the aqueous cleavage of the Si-O bond of SiF3-OSiH3 (a cluster model of SiO2) by HF, 6 further explicit waters, etchant at 1 mol/L, associative path | ωB97M-V/SMD//B3LYP-D4 (remark: this method missed its lab check) | electronic energy of the fourth transition state relative to the separated reactants (Si-O breaks and H transfer) -59.5 kJ/mol | electronic energy of the product complex relative to the separated reactants -70.4 kJ/mol